cubic Zn3Mo in Pm-3m, No. 221, (111) surface plane, film 11.0 angstroms in thickness | rev-vdW-DF2 | work function 4.69 eV
monoclinic Al3Cu2La3 in P21/m, No. 11, substitutional Zn on the Al site (Zn_{Al}) (9-fold site), site fraction 1/12 | r2SCAN+SOC (remark: doubtful: it includes the strain energy of another functional's geometry) | substitution energy 0.21 eV
tetragonal Zn5Pd4Hf in P4/mmm, No. 123, (110) surface plane, film 8.7 angstroms in thickness | PET-MAD-S 1.6 (machine-learned potential) | surface energy 1.39 J/m²
CaAs2 in Pnma, (010) surface, 5.7 Å film | PET-OMAD-S (machine-learned potential) | surface energy 0.80 J/m²